First-principles data

(110) face of GaAs whose topmost Ga atoms each carry one OH and whose topmost As atoms each carry one H, band of the bend of OH bonded to Ga (the higher in wavenumber of 2 such; one mode per cell) at the reacting site after the step O-H* + SiMe3(NMe2) → O-SiMe3* + HNMe2, 1.4 nm² supercell; r2SCAN+rVV10 (remark: the product may have lower forms); harmonic normal-mode frequency 903 cm^-1; harmonic frequency ω of the deuterated analog (D for H) 671 cm^-1
SiO₂(101) (α-cristobalite, 4.9 single silanols/nm²), band of the O-H stretch of OH bonded to Hf and Si (one mode per cell) at the reacting site after the step O-H* + Hf(NEt2)4 → O-Hf(NEt2)3* + HNEt2, 1.6 nm² supercell; GGA-PBEsol (remark: such values missed their lab check in r2SCAN+rVV10; the product may have lower forms); harmonic normal-mode frequency 3586 cm^-1
β-Si₃N₄(0001) with 6.0 NH₂/nm² and 6.0 NH/nm², loss peak (mostly the scissor of NH2 bonded to Si) in the infrared difference spectrum (after less before, reacting groups only, field normal to the surface, 20 cm-1 line width) of the step Ru(chd)(CO)3 → Ru(chd)(CO)2* + CO (chd = 1,3-cyclohexadiene), 1.5 nm² supercell; r2SCAN+rVV10 (remark: such values missed their lab check in r2SCAN+rVV10; the product may have lower forms); harmonic normal-mode frequency 1535 cm^-1
clean Ir(111) surface, band of the rock of CH3 bonded to N (the 4th highest in wavenumber of 4 such; 5 modes per cell) at the reacting site after the step Hf(NMe2)4 → Hf(NMe2)3* + NMe2*, 1.0 nm² supercell; rev-vdW-DF2 (remark: such values missed their lab check in r2SCAN+rVV10; the product may have lower forms); mean harmonic wavenumber weighted by IR intensity 1047 cm^-1